{"formula": "ScInNb2O8", "sg": "P2", "case": "1 + 1 superlattice", "xc": "hybrid DFT (HSE06)", "formation energy [eV per atom]": -2.7}